SevenNet-l3i5 (machine-learned potential) predicts that orthorhombic HfTa₃O₈ (Immm) has a shear modulus (Hill average) of 70.08 GPa and a Young's modulus (Hill average) of 192.0 GPa.
PET-OMat-S (machine-learned potential) predicts that tetragonal MoWAl (I4mm) has a shear modulus (Hill average) of 80.10 GPa, a Young's modulus (Hill average) of 210.8 GPa, an elastic constant C11 of 279.6 GPa, an elastic constant C12 of 155.7 GPa, an elastic constant C13 of 149.5 GPa and an elastic constant C33 of 251.0 GPa.
GGA-PBEsol gives cubic tungsten trioxide a shear modulus (Hill average) of 131.4 GPa, a Young's modulus (Hill average) of 335.4 GPa, an elastic constant C11 of 656.9 GPa, an elastic constant C12 of 46.04 GPa and an elastic constant C44 of 68.65 GPa.
GFN1-xTB (tight binding) gives orthorhombic ordered AlP₀.₅As₀.₅ (Pmn2₁) a shear modulus (Hill average) of 33.44 GPa, a Young's modulus (Hill average) of 86.36 GPa, a Poisson's ratio (Hill average) of 0.291, a Vickers hardness (empirical estimate) of 5.050 GPa, a longitudinal speed of sound in a polycrystal of 6.056 km/s and a transverse speed of sound in a polycrystal of 3.288 km/s.